At the rev-vdW-DF2 level, the reaction CO* → C* + O* on Ru/Si-terminated CsCl-type RuSi(110) precovered with 6.2 CO per nm² (0.97 nm² cell) (remark: the surface itself rearranges) shows a breaking C-O bond distance at the TS of 1.92 Å, a magnitude of the TS imaginary frequency with the slab atoms held fixed of 362 cm^-1, a q_Bader(ads) at the TS of -2.66 e and a zero-point vibrational energy correction to the forward reaction barrier of -0.06 eV.